Computed values

Calculations on CaLa2PdPt2Sn3 [Amm2] with r2SCAN meta-GGA yield a highest NQR transition frequency for Pd of 5.69 MHz. With r2SCAN+rVV10, we obtain for CaLaBi [I4/mmm] a highest NQR transition frequency for La of 0.725 MHz, a main component V_zz of the EFG tensor at Bi of -1.27 ×10²¹ V/m², an unsigned quadrupole coupling constant (QCC) of Bi of 12.9 MHz and a highest NQR transition frequency for Bi of 2.16 MHz. With r2SCAN meta-GGA, we obtain for Ba2SrCaAu [P4/mmm] a highest NQR transition frequency for Au of 81.0 MHz. Calculations on CaLaSb [I4/mmm] with r2SCAN+rVV10 yield a highest NQR transition frequency for La of 1.24 MHz, a main component V_zz of the EFG tensor at Sb of -0.87 ×10²¹ V/m², an unsigned quadrupole coupling constant (QCC) of Sb of 11.4 MHz and a highest NQR transition frequency for Sb of 3.42 MHz.